DFT results

| crystal | space group | case | theory | result |
|---|---|---|---|---|
| rhombohedral CoFe4 | #166 | ε_biax = -1.2% in the (0001) plane | EAM (force field) | E(ε) − E(0) 2.919 meV per atom; mean in-plane stress (negative in compression) -3.550 GPa |
| hexagonal VWS4 | #187 | ε_biax = -3% in the (0001) plane | LDA (VWN) | average DOS within approximately ±0.2 eV of the Fermi level 0.477 states/eV per atom; largest local spin magnetic moment μ_spin 0.000 Bohr magnetons |